rock-salt TaC [Fm-3m], As substituting for Ta, 1 in 27 by r²SCAN+SOC → substitutional energy 5.14 eV
Ca2Ni4ZnP3 [C222], S substituting for P (5-fold site), 1 in 9 by optPBE-vdW (remark: doubtful: it includes the strain energy of another functional's geometry) → substitutional energy -0.16 eV
Hg2GeSiP4 [I-4, No. 82], substitutional C impurity at the P site, on 1 of 20 sublattice sites by GGA-PBEsol → substitutional energy 2.49 eV
Sn3Si4Ge7 [Imm2, No. 44], substitutional Pb impurity at the Si site (site 4 of 4), on 1 of 8 sublattice sites by LDA (remark: doubtful: it includes the strain energy of another functional's geometry) → substitutional energy 0.45 eV
Al2In2AsSb3 [Cm, No. 8], substitutional Te impurity at the As site (next to 3 Al and 1 In), on 1 of 6 sublattice sites by LDA (remark: doubtful: it includes the strain energy of another functional's geometry) → substitutional energy 0.28 eV
Mn4As6S3 [R3m, No. 160], substitutional P impurity at the As site (site 2 of 4), on 1 of 12 sublattice sites by SCAN (remark: doubtful: it includes the strain energy of another functional's geometry) → substitutional energy -0.29 eV
Sn3ZrS6Se2 [P3m1, No. 156], substitutional P impurity at the S site (site 4 of 6), on 1 of 18 sublattice sites by LDA (remark: doubtful: it includes the strain energy of another functional's geometry) → substitutional energy 2.25 eV
YCaBa2Te4 [P2/m, No. 10], substitutional Ti impurity at the Y site, on 1 of 4 sublattice sites by MACE-MPA-0 (machine-learned potential) → substitutional energy 2.48 eV
AlCo4Mn2Ge [R-3m, No. 166], substitutional Cd impurity at the Mn site, on 1 of 8 sublattice sites by WC (remark: doubtful: it includes the strain energy of another functional's geometry) → substitutional energy 2.18 eV
W4BaO12 [Im-3m, No. 229], substitutional Mo impurity at the W site, on 1 of 8 sublattice sites by HSE (remark: doubtful: it includes the strain energy of another functional's geometry) → substitutional energy 0.87 eV
HfTi7C2N2 [Pmm2], P substituting for C (site 2 of 2), 1 in 8 by GGA-PBEsol → substitutional energy 0.43 eV
Ca3BSbO3 [P63/mmc, No. 194], substitutional Al impurity at the B site, on 1 of 6 sublattice sites by GGA-PBEsol → substitutional energy 1.14 eV
PdVTe4, substitutional Fe impurity at the vanadium site in a sheet, on 1 of 6 sublattice sites by r²SCAN (remark: doubtful) → substitutional energy 1.35 eV
Sc4C2SSe [P-6m2, No. 187], substitutional N impurity at the C site, on 1 of 8 sublattice sites by r²SCAN → substitutional energy -2.44 eV
Rh7Ru5 [P2/m, No. 10], substitutional Pd impurity at the Rh site (next to 5 Rh and 7 Ru), on 1 of 14 sublattice sites by GGA-PBEsol → substitutional energy 0.36 eV
AgSrBaSb [F-43m, No. 216], substitutional Ge impurity at the Sb site, on 1 of 8 sublattice sites by r²SCAN (remark: doubtful) → substitutional energy 1.51 eV